Computed values

| Crystal | Space group | Case | Theory | Remark | Specific surface energy [J/m^2] |
|---|---|---|---|---|---|
| Na8Cd | I4/mmm | (301) surface | r²SCAN+rVV10 | - | 0.30 |
| magnesium indium sulfide (1 0 0) | P4122, no. 91 | - | r²SCAN+rVV10 | may be polar | 0.79 |
| MnGa2 | P4/mmm | (100) surface | r²SCAN | - | 1.17 |
| Ti3W13 (11-26) | R-3m, no. 166 | - | r²SCAN | - | 3.60 |
| Nb5Si3B (10-10) | P63/mcm, no. 193 | - | r²SCAN | - | 2.33 |
| half-Heusler MnNiSb (1 0 0) | F-43m, no. 216 | - | r²SCAN | - | 1.47 |
| Y3Cu2Al7 (0001) | R-3m, no. 166 | - | r²SCAN | - | 1.54 |
| Fe5Co (0 1 0) | Cmmm, no. 65 | - | r²SCAN | - | 2.60 |